DFT results

Calculations on phosphorus in place of an tantalum atom in amorphous TaC (mean over sites) with r2SCAN (remark: not checked against measurements; a learned potential made the glass; some hops differ from the host atom's; sites were chosen for an easy hop of the host's atom) yield a defect-pair binding energy with a neighbouring V_Ta (positive: attractive, negative: repulsive) of 0.62 eV and an activation energy of the vacancy hop relative to that of Ta itself (difference in barriers minus vacancy binding) of -1.32 eV.
Calculations on gallium in place of an tantalum atom in amorphous Ir45Ta55 (mean over sites) with r2SCAN (remark: not checked against measurements; a learned potential made the glass; only 2 sites gave a value; sites were chosen for an easy hop of the host's atom) yield a defect-pair binding energy with a neighbouring V_Ta (positive: attractive, negative: repulsive) of -0.30 eV.
With PBEsol on r2SCAN geometries, we obtain for platinum in place of an tantalum atom in amorphous TaB2 (mean over sites) (remark: not checked against measurements; a learned potential made the glass; some hops differ from the host atom's; only 2 sites gave a value; sites were chosen for an easy hop of the host's atom) a defect-pair binding energy with a neighbouring V_Ta (positive: attractive, negative: repulsive) of 0.19 eV and an activation energy of the vacancy hop relative to that of Ta itself (difference in barriers minus vacancy binding) of -1.81 eV.